Computed values

* rhombohedral Bi2LaGaO6 [R3, #146]: r2SCAN average volume per atom 14.8 Å³ per atom